| Crystal | System | Method | Remark | XPS chemical shift ΔEb of the Ga 2p level relative to its mean in the defect-free film [eV] |
|---|---|---|---|---|
| amorphous GaZnO_x (Ga/Zn = 5/1) | Ga atom (neighbours O at 1.84, 1.84 and 1.88 Å; H at 1.55 Å; nearest metal Zn at 3.01 Å; 1.55 Å from the defect) at an O vacancy with one H 3.9 Å away (charge -1; as H on metal; the missing O was bonded to 2 Ga and 2 Zn; the metals nearest to the vacant site are Ga at 1.4 Å, Ga at 1.7 Å, Ga at 2.1 Å, Ga at 3.0 Å and Ga at 3.6 Å) | HSE06 ΔSCF on r2SCAN geometries | not checked against measurements; a learned potential made the glass; metals trap two of the electrons; without the cell's charged background, about 0.2 eV higher per unit of positive charge | -0.34 |